First-principles data

At the HSE06 (relaxed in HSE06) level, oxygen vacancy (V_O) in low-density amorphous InGaZnO4 (ρ = 4.75 g/cm³) (168-atom sample no. 2, Fermi level at the conduction band minimum, against ½O2) (remark: a learned potential made the glass; not checked against measurements) shows a minimum formation energy among the sites for charge +2 of 3.09 eV and a minimum formation energy among the sites for charge 0 of 2.47 eV.